With rev-vdW-DF2, we obtain for the reaction Si2H6* → SiH3SiH2* + H* on Si-terminated TaSi2(10-12) precovered with 9.2 Cl per nm² (1.53 nm² cell) (remark: this method missed its lab check on clean surfaces' barriers; the layer has a lower arrangement that the search missed; the surface itself rearranges; counts from the reactant's rearranged layer; the top may be too high, as its layer is in a higher form than the reactant's; may include a further rebuilding of the surface; the layer is metastable; no saddle was found on the path) an energy of the proposed path's top relative to the gas-phase reactant of 1.27 eV.
With RPBE//rev-vdW-DF2, we obtain for the decomposition of Al(CH₃)₃* to Al(CH₃)₂* + CH₃* on PF₃-covered Al/Ir-terminated IrAl(110) at 2.9 PF₃/nm² (A = 1.02 nm²) (remark: no saddle, as the path falls straight to the products) an energy of the proposed path's top relative to the gas-phase reactant of 0.36 eV.
Calculations on the surface reaction N₂H₄(ads) → 2 NH₂(ads) on Mo(321) with C₆H₆ preadsorbed at a coverage of 1.2 nm⁻² (A = 1.67 nm²) with optB88-vdW//rev-vdW-DF2 (remark: the same calculation in rev-vdW-DF2 missed its lab check on clean surfaces' barriers; any barrier to entering the layer is left out; no saddle was found on the path) yield an energy of the proposed path's top relative to the gas-phase reactant of -1.69 eV.
Calculations on dissociation of adsorbed Si₂H₆ into 2 adsorbed SiH₃ on the Si-terminated CoSi₂(111) surface precovered with 9.9 Cl per nm² (A = 1.12 nm²) with RPBE//rev-vdW-DF2 (remark: the layer has a lower arrangement that the search missed; the surface itself rearranges; the layer rearranges into a higher form than its reference, and a lower one may exist; may include a further rebuilding of the surface; no saddle, and the path may rise further) yield an energy of the proposed path's top relative to the gas-phase reactant of 5.04 eV.
Calculations on the bond scission step SiHCl₃* → SiCl₃* + H* on the Ni/Si-terminated (111) facet of NiSi decorated with Ni adatoms at 7.8 nm⁻² (A = 1.16 nm²) with r2SCAN+rVV10//rev-vdW-DF2 (remark: the same calculation in rev-vdW-DF2 missed its lab check on clean surfaces' barriers; no saddle, as the path falls straight to the products) yield an energy of the proposed path's top relative to the gas-phase reactant of -1.83 eV.
Calculations on SiF₂I₂* → SiF₂I* + I* on the Si/Ti-terminated C54-TiSi₂(131) surface (lattice parameters a < b < c) with rev-vdW-DF2 (remark: this method missed its lab check; it probably has a faster way to split; no saddle, as the path falls straight to the products; a reactant or product has no intact minimum) yield an energy of the proposed path's top relative to the gas-phase reactant of -2.26 eV.
With RPBE//rev-vdW-DF2, we obtain for RhF₆* → RhF₅* + F* on Rh(111) already carrying 9.9 × 10¹⁴ O adatoms/cm² (A = 1.01 nm²) (remark: the barrier may be too high, as the path starts above the reactants' lowest state; the layer rearranges into a higher form than its reference, and a lower one may exist; the search may have missed a lower arrangement of the layer; any barrier to entering the layer is left out; no saddle was found on the path) an energy of the proposed path's top relative to the gas-phase reactant of 0.44 eV.
With optB88-vdW//rev-vdW-DF2, we obtain for the elementary step SiH₄* → SiH₃* + H* on the Si termination of NbSi₂(10-12) at 9.1 nm⁻² Cl precoverage (A = 1.53 nm²) (remark: the same calculation in rev-vdW-DF2 missed its lab check on clean surfaces' barriers; the layer has a lower arrangement that the search missed; the surface itself rearranges; the layer rearranges into a higher form than its reference, and a lower one may exist; the search may have missed a lower arrangement of the layer; may include a further rebuilding of the surface; the barrier may be far too high, as the top wasn't joined to the reactant; any barrier to entering the layer is left out; no saddle, as the path falls straight to the products) an energy of the proposed path's top relative to the gas-phase reactant of 0.40 eV.
With RPBE//rev-vdW-DF2, we obtain for the reaction SiH3CH3* → SiH2CH3* + H* on Si-terminated Mo3Si(110) precovered with 17.7 Mo per nm² (1.35 nm² cell) (remark: no saddle, as the path falls straight to the products; a reactant or product has no intact minimum; further bonds break past the saddle) an energy of the proposed path's top relative to the gas-phase reactant of -0.49 eV.
With RPBE//rev-vdW-DF2, we obtain for O₃* → O₂* + O* on Ru(10-15) with 2.2 trimethylenemethane units per nm² preadsorbed (1.35 nm² cell, tmm: trimethylenemethane) (remark: the layer has a lower arrangement that the search missed; the layer rearranges into a higher form than its reference, and a lower one may exist; the search may have missed a lower arrangement of the layer; the barrier may be far too high, as the top wasn't joined to the reactant; any barrier to entering the layer is left out; no saddle, as the path falls straight to the products; further bonds break past the saddle) an energy of the proposed path's top relative to the gas-phase reactant of -2.58 eV.
Calculations on the decomposition of Co(CO)₃(NO)* to Co(CO)₃* + NO* on CH₃CH(CH₂)CH₃-covered Al/Co-terminated CoAl(110) at 2.2 CH₃CH(CH₂)CH₃/nm² (A = 0.91 nm²) with r2SCAN+rVV10//rev-vdW-DF2 (remark: the same calculation in rev-vdW-DF2 missed its lab check on clean surfaces' barriers; the layer rearranges into a higher form than its reference, and a lower one may exist; the barrier may be far too high, as the top wasn't joined to the reactant; no saddle, as the path falls straight to the products; the slab's lower magnetic state isn't used) yield an energy of the proposed path's top relative to the gas-phase reactant of -2.90 eV.
With r2SCAN+rVV10//rev-vdW-DF2, we obtain for dissociation of adsorbed RuCl₂(CO)₃ into RuCl(CO)₃* and Cl* on Al-terminated RuAl(100) bearing 1.9 CH₃CH(CH₂)CH₃ per nm² (A = 1.07 nm²) (remark: the same calculation in rev-vdW-DF2 missed its lab check on clean surfaces' barriers; no saddle was found on the path) an energy of the proposed path's top relative to the gas-phase reactant of -4.41 eV.